Simulation summary

[WC] La3Ga2 in #139, +3% (001) biaxial strain: average volume per atom = 27.6 Å3/atom
[DFT (PBEsol)] AuLi in #51: E_form = -0.50 eV/atom